Calculated properties

According to LDA, the (010) facet of PdNi3 intermetallic (#12) (film 3.9 angstroms in thickness) has a DOS within ~0.2 eV of EF of 1.976 states/eV per atom, a spin polarization P close to the Fermi level of -81.30 % and a maximum local spin moment of 0.867 μ_B.

According to LDA, the (100) facet of Y2Pt2Bi intermetallic (#127) (film 15.8 angstroms in thickness) (remark: doubtful) has a DOS within ~0.2 eV of EF of 0.445 states/eV per atom.